| Compound | Symmetry | Case | Theory | Surface energy γ [J m-2] |
|---|---|---|---|---|
| Li3AuS2 | #72 | (010) facet | r²SCAN | 0.59 |
| Au2GeO3 | #36 | (110) facet | r²SCAN | 0.50 |
| CsK(ClO4)2 | #166 | (10-11) facet | r²SCAN | 0.20 |
| ilmenite-type CaSnO3 | - | (01-12) facet | r²SCAN | 1.14 |
| Fe6CoGe | #166 | (11-20) facet | r²SCAN | 2.17 |
| Ba2S | #129 | (110) facet | r²SCAN | 0.33 |
| Gd3CdAlS7 | #173 | (20-21) facet | r²SCAN | 0.65 |
| Ag2In2TeSe3 | #5 | (11-1) facet | r2SCAN+rVV10 | 0.43 |